Computed values

compound; space group; system; theory; remark; mean electron effective mass [m_e]
CuC2N3; Pnma; at 4 GPa; PBEsol; doubtful; 0.77
BaNiO2; Cmcm, #63; ε_biax = +1.6% in the (100) plane; AK13; doubtful; 2.23
Ca4P2HBr; R-3m; -; HSE06; -; 0.57
C7H3ClN2O2; P-1, #2; pressurized to 4.5 GPa; r2SCAN+D3(BJ)-ATM; -; 4.23
LiSeAsS; Cm; -; MN12-SX; doubtful; 0.12
SrZrTeO6; P312, #149; -; PBEsol; -; 0.55
NaSbV4O12; P-1, #2; ε_biax = +1% in the (001) plane; vdW-DF-cx; -; 3.36
CsPo; Pbam, #55; ε_biax = +3% in the (001) plane; r²SCAN; -; 0.81
BaZrO3; I4/mcm; +6.75% shear strain between [100] and [001]; AM05; -; 0.51
C3H3BrN2S3; P21/m, #11; -; HSE06+D3(BJ); -; 3.26
C6H3F3; C2/c; at 6 GPa; mBEEF; -; 3.31
InGa5BN7; R3m; -; r²SCAN; -; 0.18
SnSSe; P63mc, #186; -; r2SCAN+rVV10; -; 0.33
C2H4N2Se2; P21/c, #14; pressurized to 2 GPa; r2SCAN+D3(BJ); doubtful; 1.38
CaZnGe2O6; R-3, #148; -; mTASK; -; 0.45
ordered Si0.5Ge2.5N4; Pm, #6; -; r²SCAN; -; 0.29
Ag2MgSiO4; I-4; at 6 GPa; WC; -; 0.35
C4H5N3O2; P1, #1; +2% [010] uniaxial strain; r²SCAN; doubtful; 3.40
chalcopyrite CdSiAs2; -; (100) biaxial strain, ε∥ = -2.25%, ε⊥ = 0; r²SCAN; -; 0.33
α-N; Pa-3; -3.6% uniaxial strain along [110], other dimensions held; r2SCAN+D3(BJ); -; 1.58
LiTaOsSn; F-43m; -; MS0; -; 0.40
Cd3AsCl2Br; Pm, #6; -; v2-sregTM; -; 0.19
FeNb2S6; Cm, #8; -0.8% [010] uniaxial strain; vdW-DF-C09; doubtful; 0.52
CaOF; C2/m, #12; ε_biax = +2.4% in the (001) plane; PBEsol; -; 1.26